Computed values

At the HSE06 level, SnMnGeO5 (space group C2/c, monoclinic) shows a calculated minimum vertical gap between the valence and conduction bands of 3.29 eV and a calculated band gap with SOC of 3.23 eV.